Simulation summary

Formula & Space group & System & Functional & Remark & Result \\
\hline
NaVO$_{2}$F$_{2}$ & P2$_{1}$ & point defect Cl$_{\mathrm{O}}$, Wyckoff position 2a (0.22, 0.04, 0.56) & r²SCAN with HSE06 band edges & further charges may be stable & spectral width of the emission at T = 300 K (h⁺ capture, initial q = 0) 0.63 eV \\
La3Y2Se6 & R-3m & - & r²SCAN+rVV10 & - & exfoliation energy 16.0 meV/Å^2; exfoliation energy 22 meV per atom; exfoliation energy from a more stable stacking 16.2 meV/Å^2; monolayer DOS at E$_{F}$ 0.38 per eV per atom; monolayer WF 5.20 eV \\
PbSe0.756S0.244 & Fm-3m & random alloy & DFT-HSE06 & - & calculated band gap 0.74 eV \\
GeAsS & Pnna & point defect P$_{\mathrm{S}}$ & r²SCAN+rVV10 with HSE06 band edges & - & 300 K emission peak width (FWHM) for capture of a CBM electron by the 0 charge state 0.25 eV \\